Calculated properties

Compound & Space group & System & Method & Remark & Result \\
\hline
In_Si defect near the interface between amorphous SiO₂ and the amorphous InGaZnO₄ beneath it & - & 2.1 Å into the amorphous SiO2 from interface 2, at a site bonded to 4 O & HSE06 & one site in one model; this method missed its lab check & isotropic 17O hyperfine splitting constant of the atom bearing the most spin density, in the 0 charge state -80.7 MHz \\
cobalt monosilicide & P2₁3, No. 198 & V_Si–P complex, P next to 7 Co and 6 Si & r2SCAN & not checked against measurements & binding energy Eb between the vacancy and the P interstitial (zero-point vibrations omitted, positive if binding is favourable) 8.14 eV; ZPE-corrected binding energy of interstitial phosphorus to the vacancy (positive for attraction) 8.15 eV \\
bixbyite indium oxide & - & Be at the In position (BeIn), C2-symmetric In site, charge +3, Be relaxed off the site & PBEsol & - & interatomic distance between Be and the closest of the oxygen atoms neighboring it or its unrelaxed position 1.61 Å; radial force constant for the shortest Be–O contact (counting O atoms neighbouring Be or its unrelaxed site) 7.7 eV/Å²; Be–O distance for the 2nd nearest O atom among the neighbors of Be and of its initial site 1.64 Å; k_stretch(Be–O) for the 2nd nearest O neighbouring Be or its starting site 6.1 eV/Å²; 3rd shortest Be–O distance, counting neighbors of Be and of its unrelaxed position 1.64 Å; longitudinal spring constant between beryllium and its 3rd nearest oxygen atom among the neighbors of its relaxed and initial positions 5.4 eV/Å² \\
magnesium oxide & Fm3̄m, No. 225 & pair made of Sc at the Mg position and Sc at the Mg position (ScMg–ScMg), charge 0, spin 1, about D2h symmetry, nucleus: O with 6 Mg at 2.08 to 2.11 Å, 4.67 Å from the atom with the most spin, mean of 4 alike & PBEsol on HSE06 geometries & - & ¹⁷O hyperfine coupling (Axx + Ayy + Azz)/3 -1.44 MHz; ¹⁷O anisotropic HFCC A_aniso (A∥ = A_iso + 2A_aniso) -0.12 MHz; eQV_zz/h at the ¹⁷O nucleus 0.15 MHz; net spin within the atom's Voronoi cell 0.001 electrons \\
a free-standing (101) film of 6 cation layers cut from tetragonal (P42/nmc) ZrO2 & - & indexed on a 3.6 × 3.6 × 5.2 Å cell, with 2 H2O taken up on each face, doped with 2 Gd for Zr and 1 O vacancy per 45 Å² cell, dopants in the middle layers & r²SCAN+rVV10 & not checked against measurements & ΔE_sol (host + bixbyite Gd₂O₃ → doped host + monoclinic ZrO₂) -0.074 eV per Gd \\
clean Cu(111) & - & reaction ZnEt* → Zn* + Et* (further dissociation; following ZnEt2 → ZnEt* + Et*; the grafted Zn is bonded to three Cu of the surface), 0.88 nm² cell & transition-state theory on RPBE//r²SCAN+rVV10 & not checked against measurements; other bonds change too & lg(k/s⁻¹) at 100 °C -5.2; lg(k/s⁻¹) at 200 °C -1.5; lg(k/s⁻¹) at 300 °C 0.9; lg(k/s⁻¹) at 400 °C 2.6 \\
N out-diffusion at the Ru(101̄1) surface & - & the most weakly bound atom of an adsorbed layer of 4.5 N atoms/nm² (3 per cell), with the others left on the surface, from its most stable site up to 2.15 Å deep to that on the surface & r²SCAN+rVV10 + harmonic transition-state theory on rescaled rev-vdW-DF2 geometries and vibrations & not checked against measurements; almost no barrier, so only a formal rate & log₁₀ rate constant (s⁻¹) at 200 °C 12.9; log₁₀ rate constant (s⁻¹) at 300 °C 12.9; log₁₀ rate constant (s⁻¹) at 400 °C 12.9 \\
hydroxyl-covered wurtzite-type ZnO(0001) bearing 5.6 bridge-bonded OH groups per square nanometer & - & C atom (in C6H18N3Zr; bonded to 3 H and N; one of 6 alike) of the adsorbed product of the step O-H* + Zr(NMe2)4 → O-Zr(NMe2)3* + HNMe2, coverage 0.92 per nm² & r²SCAN ΔSCF on r²SCAN+rVV10 geometries & not checked against measurements; the slab has an unscreened polarization field; the product may have lower forms & ΔBE C 1s vs. isolated Zr(NMe2)4 molecule (C bonded to 3 H and N, 8-atom average) -2.25 eV; initial-state part of the C 1s shift (relative to C bonded to 3 H and N in gaseous Zr(NMe2)4, a mean over 8 such atoms) -1.00 eV; screening part of the C 1s XPS binding-energy shift relative to C bonded to 3 H and one N in gas-phase TDMAZ, averaged over 8 such atoms -1.25 eV \\
In-Ga-O in the amorphous phase (In:Ga at. ratio 1:5) & - & O atom (bonded to 2 In and 2 Ga; to 1 In and 2 Ga without the defect; 1.89 Å from the defect) at an O vacancy (charge +2; the missing O was bonded to 1 In and 2 Ga; nearest metals In at 1.9 Å, Ga at 2.0 Å, Ga at 2.6 Å, Ga at 2.7 Å and In at 3.3 Å) & HSE06 on r²SCAN geometries & such values missed their lab check; a learned potential made the glass; includes a lasting rearrangement of the glass & ¹⁷O QCC (C_Q) 3.19 MHz \\
α-alumina & R3̄c, No. 167 & pair made of Ge at the Al position and an O vacancy defect (GeAl–VO), net spin 1 μB at charge +2 and 0 μB at charge +1 & DD-r²SCAN & one charge is never the lowest (negative U); such barriers missed their lab check, and real ones can be far lower & classical barrier for hole capture at charge state +1 (configuration-coordinate diagram) 0.31 eV; Marcus-theory energy barrier to hole capture, initial charge +1 0.27 eV \\
(101) face of Hf₀.₅Zr₀.₅O₂ in the monoclinic P21/c phase & - & with water at a chemical potential of -1.5 eV from a free molecule's energy at 0 K, lowest termination found & r²SCAN+rVV10 & this method missed its lab check & surface energy γ 1.63 J m⁻² \\
P at the Σ5 (310)[001] symmetric tilt grain boundary in bcc W & - & substituting on the most compressed W site, one solute atom per 0.79 nm² & r2SCAN & this method missed its lab check & solute binding energy relative to a substitutional site in bulk W, negative if bound -0.25 eV \\
interstitial O near the a-HfO₂/a-Al₂O₃ interface & - & 3.2 Å into the amorphous HfO2 from interface 2, bonded to 1 Al + 1 Hf + 1 O at charge +2, bonded to 1 Al + 2 Hf at charge -2 & r2SCAN & one site in one model; includes a wider rearrangement of the stack; not converged with the cell's size; its depth differs with its charge; the same calculation in HSE06 missed its lab check & effective correlation energy U_eff at charge state +1 0.74 eV \\
diamond cubic silicon & - & pair made of a substitutional In atom and interstitial Cr (In_Si–Crᵢ), charge 0, spin 5/2, about C3v symmetry, nucleus: Si with 4 Si at 2.32 to 2.42 Å and 1 Cr at 2.50 Å, 2.5 Å from the atom with the most spin, mean of 3 alike & r²SCAN on HSE06 geometries & - & net spin within the atom's Voronoi cell 0.102 electrons \\
amorphous phase of In-Ga-Zn-O with 1:2:1 cation stoichiometry & - & Zn atom (bonded to 4 O at 1.88 to 2.06 Å), defect-free, quenched sample 5 & LAK on r²SCAN geometries & such values missed their lab check; a learned potential made the glass & ⁶⁷Zn C_Q 30.8 MHz \\
outward diffusion of C at the Al/Ru-terminated RuAl(110) surface & - & 1.3 C atoms/nm², from its most stable site 2.15 to 4.3 Å deep to that up to 2.15 Å deep & rev-vdW-DF2 + harmonic transition-state theory & not checked against measurements & log₁₀ rate constant (s⁻¹) at 200 °C -1.0; log₁₀ rate constant (s⁻¹) at 300 °C 1.5; log₁₀ rate constant (s⁻¹) at 400 °C 3.2 \\